Calculated properties

Compound & Symmetry & Theory & Remark & Magnetic moment [μB per atom] \\
\hline
tetragonal Ta$_{3}$Te$_{2}$ & I4/mmm & DFT-r2SCAN & - & 0.00 \\
TaZnAl & Cmcm & DFT-r2SCAN & - & 0.00 \\
orthorhombic Ag$_{3}$PTe$_{2}$S$_{2}$ & Pmn2$_{1}$ & DFT-r2SCAN & - & 0.00 \\
V$_{5}$SiB$_{2}$ T2 phase & - & DFT-r2SCAN & - & 0.00 \\
tetragonal AlNdCaO$_{4}$ & I4mm & r²SCAN+U & 4f moments left out & 0.00 \\
Zr4CuAl & I422 & DFT-r2SCAN & - & 0.00 \\
huntite-type YGa3(BO3)4 & R32 & DFT-r2SCAN & - & 0.00 \\
orthorhombic Sr$_{2}$GeSe$_{4}$ & Ama2 & DFT-r2SCAN & - & 0.00 \\
orthorhombic Bi$_{2}$TeO$_{6}$ & Cmce & DFT-r2SCAN & - & 0.00 \\
hexagonal Bi$_{2}$FeZr$_{6}$ & P$\bar{6}$2m & DFT-r2SCAN & - & 0.00 \\
monoclinic Ni$_{3}$MgP$_{2}$ & C2/m & DFT-r2SCAN & - & 0.00 \\
ScFe2Si2 & Pbcm & DFT-r2SCAN & - & 0.00 \\